DFT results

## MgVN2 (R-3m), spins alternating (11-20) planes
HISS results
net magnetic moment μ: 0.00 μB per atom

## cubic CrSn (P2_13)
r²SCAN results
remark: not the ground state
net magnetic moment μ: 1.74 μB per atom

## La6Mn2InGaS14 (P3), spins ferromagnetic
GGA-PBEsol results
net magnetic moment μ: 0.42 μB per atom

## tetragonal MnPd3Ni12 (P4/mmm)
GGA-PBEsol results
net magnetic moment μ: 0.74 μB per atom